First-principles data

Crystal; Space group; Functional; Rigidity modulus [GPa]; Elastic modulus [GPa]
cubic Os2TaAl; Fm-3m, cubic; r2SCAN+rVV10; 167; 422